First-principles data

DD-PBE0 predicts that N on O's site in amorphous In-Zn oxide (In:Zn = 1:3) (at an O site originally bonded to Zn at 1.98 Å, Zn at 2.03 Å, Zn at 2.04 Å, In at 2.06 Å) (remark: a learned potential made the glass; not checked against measurements, and a related check on crystals missed; a single hole may be bound too weakly; one site in one model) has a donor ionization energy (+/0) of 0.74 eV, an E_c − ε(0/-) of 0.93 eV, an ε(+/0) − E_v of 1.90 eV and an acceptor ionization energy (0/-) of 1.71 eV.
DD-PBE0 predicts that interstitial H in amorphous In-Ga-Zn oxide (In:Ga:Zn = 4:1:1) (174-atom sample no. 7) (remark: a learned potential made the glass; not checked against measurements; corrected for the glass's own relaxation) has an E_CBM − ε(+1/-1) for the lowest-energy site at each q (hydride only at q = -1) of -0.59 eV and a (+1/-1) charge transition level below the conduction band minimum, between the most stable site of each charge state of -0.48 eV.